Simulation summary

PdHfSb (P$\bar{6}$2m) / rMS-RPBEl / mean atomic volume: 19.3 Å³/atom